Simulation summary

| Compound | Space group | Case | Method | Remark | Result |
|---|---|---|---|---|---|
| β-Ga2O3 | C2/m | calcium at an interstitial site (Ca_i), in the lowest-energy configuration along its migration path | r²SCAN | a rival form or path lies close; not checked against measurements | lowest eigenvalue of the elastic dipole tensor in charge state +2, with the Fermi level at the VBM (positive for lattice expansion) 14.7 eV; middle principal elastic dipole moment at charge +2, Fermi level at VBM (sign convention: positive expands the crystal) 17.3 eV; highest elastic dipole principal value for the defect with charge +2, Fermi level at the top of the valence band (expansion positive) 32.0 eV |
| wurtzite CdS | - | substitutional molybdenum on the cadmium site (Mo_Cd), using elemental reference phases for the atomic chemical potentials | rev-vdW-DF2 with HSE06 band edges | not checked against measurements | defect formation energy at mid-gap 1.91 eV; favored charge state for the Fermi level at the gap center 2 e |
| amorphous phase of In-Ga-Zn-O with 3:1:2 cation stoichiometry | - | 36 In atoms, no defects, quench #6 | HSE06 on r2SCAN geometries | such values missed their lab check, which had only other elements; a learned potential made the glass | average magnitude of the ¹¹⁵In quadrupole coupling constant C_Q over all In atoms 220 MHz; mean absolute ¹¹⁵In quadrupolar coupling constant C_Q over the 17 sites coordinated by 5 O atoms 234 MHz; mean absolute ¹¹⁵In quadrupolar coupling constant C_Q over the 18 sites coordinated by 6 O atoms 212 MHz |
| Si(100)-(2×1), with one Cl on each dimer atom | - | tricarbonyl(2,3-dimethylbutadiene)ruthenium adsorbed, 1.18 nm² cell | optB88-vdW//r2SCAN+rVV10 | not checked against measurements | non-dissociative adsorption energy (negative if bound) -0.69 eV |
| amorphous InGaZnO4 (cooled at 270 K/ps) | - | O atom (bonded to 2 In and 1 Ga; 3.53 Å from the defect) at interstitial H (charge +1; as a hydroxyl; nearest metals Ga at 2.3 Å, In at 2.5 Å, Ga at 2.5 Å, Zn at 2.6 Å and Ga at 2.7 Å) | LAK on r2SCAN geometries | such values missed their lab check; a learned potential made the glass | C_Q(¹⁷O) 5.30 MHz |
| amorphous phase of In-Ga-Zn-O with 1:3:2 cation stoichiometry | - | Zn atom (bonded to 4 O; 3.24 Å from the defect) at an O vacancy (charge 0; the missing O was bonded to 1 In, 1 Ga and 1 Zn; nearest metals Zn at 1.7 Å, In at 2.0 Å, Ga at 2.6 Å, Zn at 3.2 Å and Ga at 3.6 Å) | LAK on r2SCAN geometries | such values missed their lab check; a learned potential made the glass | C_Q(⁶⁷Zn) 25.8 MHz |
| an O vacancy with added H near the interface of amorphous Al2O3 on amorphous InGaZn4O7 | - | 0.7 Å into the amorphous Al2O3 from interface 1 | HSE | one site in one model; includes a wider rearrangement of the stack; not checked against measurements | binding energy with respect to atomic H (positive = exothermic binding), q = +1 → +1 3.67 eV |
| interstitial H near the interface of Al2O3 on Al0.25Ga0.75N(0001) | - | 2.4 Å into the amorphous Al2O3 from interface 1, the Ga face, (0001), of Al0.25Ga0.75N against Al2O3, bonded to 1 O at charge +1, bonded to 3 Al at charge -1 | r²SCAN | one site in one model; shallow levels aren't counted; its depth differs with its charge | energetically favoured charge state with E_F at the top of the Al0.25Ga0.75N valence band 1 e; stable defect charge state at E_F = E_C of Al0.25Ga0.75N -1 e |